First-principles data

N12 predicts that neutral antisite Te on the Ga sublattice (site 6 of 8) in Ga8 S2 Se5 Te1 (space group P1) (supercell of 32 atoms) has a net spin magnetisation per cell of 0.993 μ_B and a maximum local spin moment of 0.283 μ_B.
r²SCAN gives a neutral Cl vacancy (next to 2 Mg and 1 V) in MgV2Cl6 (space group C2/m) (27-atom cell) (remark: not the ground state) a net spin magnetisation per cell of 19 μ_B and a maximum local spin moment of 2.826 μ_B.
HSE gives Mn replacing Cu in Cu1 O1 (space group P4$_{2}$/mmc) (1 out of 16) a net spin magnetisation per cell of 3.205 μ_B and a maximum local spin moment of 3.403 μ_B.
GGA-PBEsol predicts that a neutral Al vacancy in Al1 Cl1 H4 Na2 O4 (space group P4/nmm) (supercell of 48 atoms) has a net spin magnetisation per cell of 1 μ_B and a maximum local spin moment of 0.336 μ_B.
r²SCAN gives Pt replacing Mn in Ba3 Mn2 O9 W1 (space group P$\bar{3}$m1) (1 out of 4) a net spin magnetisation per cell of 13 μ_B and a maximum local spin moment of 4.055 μ_B.
r²SCAN predicts that a neutral Pt vacancy in Fr2PtTe2 (space group Immm) (35-atom cell) has a net spin magnetisation per cell of 2 μ_B and a maximum local spin moment of 0.240 μ_B.
r²SCAN predicts that Co replacing Mg (6-fold site) in Mg2 O4 Si1 (space group Cmc2$_{1}$) (doped with 12.5% cobalt) has a net spin magnetisation per cell of 3 μ_B and a maximum local spin moment of 2.570 μ_B.
r2SCAN+rVV10 predicts that Sb replacing S (site 1 of 2) in a sheet of Br2 S2 Zr1 (doped with 25% antimony) has a net spin magnetisation per cell of 1 μ_B and a maximum local spin moment of 0.176 μ_B.